Simulation summary

Calculations on raspite (PbWO4) (P21/c) with r²SCAN yield a static dielectric constant of 22.9. Experimentally, PbWO4 (I41/a) has a static permittivity of 21.4 (ceramic, microwave frequency). Calculations on Al1 Ni15 O16 (P4/mmm, no. 123) with r2SCAN+U yield a net magnetic moment of 0.03 μB/atom.